Calculated properties

Within DFT-r2SCAN, Zr₂VN₂ [#12] is found to have a states at the Fermi level per eV per atom of its element (Zr 4d) of 0.31, a states at the Fermi level per eV per atom of its element (V 3d) of 1.01 and a states at the Fermi level per eV per atom of its element (N 2p) of 0.087.

Within r²SCAN+rVV10, Ta₁₀TeSe₃ [#99] is found to have a unscreened plasma energy of free electrons of 3.37 eV, a least unscreened plasma energy over polarisations of 1.49 eV, a lowest plasmon of 21.48 eV, a sunlight absorbed by an opaque piece of 47 %, a daylight through a 10 nm film of 26 % and a width of hyperbolic range of 0.00 eV.